Formula  Space group  System  Method  Remark  Result
zinc-blende cadmium monosulfide  F4̄3m, cubic  interstitial Pd (Pdᵢ)  G0W0 from r2SCAN + r2SCAN relaxation energies  a lower state may be missing; less sure for a partly filled d or f shell; not converged with the cell's size; not checked against measurements  (+1/0) donor level above the valence band 1.19 eV
TiAlN₂  I4₁/amd, tetragonal  interstitial S (Sᵢ), S kicks out one N and occupies its site, H₂S and H₂ partial pressures of 1 bar each, neglecting compound formation  r2SCAN+rVV10 on rescaled r2SCAN geometries  not checked against measurements; the small cell strains the interstitial, raising its energy  log10 of the equilibrium concentration of dissolved S in atoms per host atom at 100 °C -87.9; log10 of the equilibrium concentration of dissolved S in atoms per host atom at 400 °C -50.0; log10 of the equilibrium concentration of dissolved S in atoms per host atom at 800 °C -32.2
clean (111) surface of Cu₂O  -  surface Cu atom (bonded to 2 H and O, and to C of the adsorbate; 0.7 Å below the adsorbate-free surface's top heavy atom) beside reacted AlEt3 (split into C4H10Al (on Cu and O) and C2H5O (with O from the slab, with no bond to the surface)), coverage 0.81 × 10¹⁴ cm⁻²  r2SCAN ΔSCF on r2SCAN+rVV10 geometries  its lab check passed, but had no case like this; another termination may be more stable; the surface is metastable, as it has a lower form; other products may be lower; less sure for a transition metal in a compound  Cu 2p3/2 relative binding energy (substrate line set to zero) 0.61 eV; initial-state contribution to the Cu 2p3/2 core-level shift relative to the substrate peak -0.01 eV; relaxation contribution to the Cu 2p3/2 chemical shift with respect to the substrate peak 0.62 eV
[Cr(C₂H₃O₂)₂(H₂O)₄]⁺(aq)  -  octahedral, quartet, ligand bound by 2 carboxyl O; ligand, in any protonation state: acetate  ωB97M-V/SMD//B3LYP-D4 with 12 explicit outer waters  -  total intrinsic atomic orbital (IAO) charge on the outer waters 0.34 e
amorphous In-Ga oxide (In:Ga = 1:2)  -  O atom (bonded to 1 In and 2 Ga; 3.96 Å from the defect) at an O vacancy (charge +2; the missing O was bonded to 3 Ga; nearest metals Ga at 2.2 Å, Ga at 2.6 Å, Ga at 2.6 Å, Ga at 3.1 Å and Ga at 3.2 Å)  r2SCAN  such values missed their lab check; a learned potential made the glass; includes a lasting rearrangement of the glass  electric quadrupole coupling constant C_Q of the O-17 nucleus 4.95 MHz; electric-field-gradient (EFG) asymmetry η 0.16
one S atom on free-standing graphene with a four-atom hole (one C and its three neighbours)  -  -  r2SCAN+rVV10  r2SCAN+rVV10 missed the one such barrier measured; bonds of the sheet break open  transition-state energy for permeation relative to the free atom -5.00 eV; transition-state energy for passing through, relative to an adatom on the pristine sheet -4.43 eV
C-type scandium sesquioxide  -  Al–H defect pair (Al_Sc–Hᵢ), most stable geometry for each charge state  DD-r2SCAN  not checked against measurements  relaxation volume of the defect with charge +1, electron chemical potential at the VBM -6.0 Å3; charge-state +1 relaxation volume, Fermi level pinned to the conduction band edge -4.7 Å3; (dE_f/dε_∥)_min over orientations, (001) biaxial strain, tension positive, q = +1, EF = E_VBM 54 meV/%; maximum dE_f/dε over defect orientations for biaxial tensile strain in the (001) plane, q = +1, EF at the VBM 114 meV/%; strain derivative of the defect formation energy for uniaxial stress along [110] (tensile strain positive), charge state +1, EF at the VBM, minimum over defect orientations 5 meV/%; formation energy change per unit tensile strain under [110] uniaxial stress, highest value over orientations, q = +1, EF at the valence band maximum 48 meV/%
parallel-stacked bilayer GaSe (AbbA AbbA)  -  vertical pressure Pz = 2 GPa, site labels in bottom-up order, uppercase anions  LDA  not checked against measurements  enthalpy (energy) relative to the AbbA BccB stacking 160.53 meV per unit cell; interlayer spacing d (between the facing atomic planes) 3.501 Å
In₂O₃ with an amorphous structure  -  O atom (bonded to 4 In; 3.02 Å from the defect) at interstitial H (charge +1; as a hydroxyl; nearest metals In at 2.4 Å, In at 2.6 Å, In at 2.7 Å, In at 2.9 Å and In at 3.0 Å)  HSE06 on r2SCAN geometries  such values missed their lab check; a learned potential made the glass  electric quadrupole coupling constant C_Q of the O-17 nucleus 2.15 MHz
amorphous-phase TeO₂  -  reaction Te-O + H2O → Te-OH + H-O of one molecule with one Te-O bond, single typical site: bond length 2.02 Å, Te under attack with 4 O neighbors, departing O with 2 Te neighbors and a bond angle of 119°  rev-vdW-DF2 on r2SCAN+rVV10 geometries  the same calculation in r2SCAN+rVV10 missed its lab check on reaction energies; a learned potential made the glass; the attacked bond doesn't fully break  reaction energy relative to the gas-phase molecule and the pristine glass (negative = exothermic) 0.53 eV
amorphous HfO2 on amorphous InGa3Zn2O8  -  O atom (bonded to 2 Ga at 1.84 to 1.93 Å and 1 Hf at 2.14 Å; 3.2 Å from the defect's centre; 0.6 Å into the amorphous InGa3Zn2O8 from the interface) at a Ga vacancy with added H (charge -2; 3.0 Å into the amorphous InGa3Zn2O8 from the interface) in a stack  r2SCAN ΔSCF on HSE06 geometries  atoms' shifts narrowly missed their lab check; one small model of the interface; includes a wider rearrangement of the stack; an unsure alignment  O 1s binding energy shift with respect to the same atom without the defect 0.35 eV
wurtzite gallium mononitride  -  Be–F defect pair (Be_Ga–Fᵢ), charge -1, spin 1/2, about Cs symmetry, nucleus: N with 3 Ga at 1.87 to 1.92 Å and 1 F at 2.05 Å, with the most spin  HSE06  -  a_iso(¹⁴N) 32.4 MHz; ¹⁴N dipolar HFCC A_dip (A∥ = A_iso + 2A_dip) 38.7 MHz; ¹⁴N nuclear quadrupole coupling constant 3.68 MHz; EFG asymmetry (Vxx − Vyy)/Vzz 0.01; Voronoi atomic spin population ρ 0.766 electrons; s-projected spin magnetization within the atom's PAW sphere 0.022 electrons
reactant complex of the gas-phase addition MoO2(acac)2 + BH3 → MoH(O)(BH2O)(acac)2  -  singlet; acac: acetylacetonate  PBE0-D3(BJ)//ωB97X-D3(BJ)  not checked against measurements  enthalpy minus the summed enthalpies of the isolated reactants, all at 298 K -92.9 kJ mol⁻¹
polar orthorhombic HfO₂ (space group 29) with cation-site Sr at 6.25% and compensating O vacancies on 3.12% of the O sublattice  -  biaxially strained (0%) (001) film, single Hf₃₀Sr₂O₆₂ SQS, coherent polarization reversal through the tetragonal structure  r2SCAN+rVV10  the tetragonal structure is distorted  mean displacement of the anion sublattice relative to the cation sublattice 0.455 Å; average dynamical charge per anion along the switching path -1.95 e
corundum (aluminum(III) oxide)  -  N–Cu defect pair (N_O–Cuᵢ), charge 0, atom: Cu with 1 N at 1.92 Å, 5 O at 2.04 to 2.18 Å and 2 Al at 2.16 to 2.20 Å, part of the defect  PBEsol ΔSCF on r2SCAN geometries  such values missed their lab check, which had only other elements  Cu 2p core-level shift with respect to Cu_Al in the -2 charge state 2.13 eV
AlN(0001) at θ(F) = 0.75 ML with respect to top-layer Al  -  reaction Al(OCH3)* + F* + CH3OH(g) → Al(OCH3)2* + HF(g) at a top Al atom (originally bonded to 3 N and 3 F), 1.33 nm² slab cell  rev-vdW-DF2//r2SCAN+rVV10  not checked against measurements; a state may be metastable; the polar slab has an unscreened field  ΔE_rxn for the ligand-uptake step -0.08 eV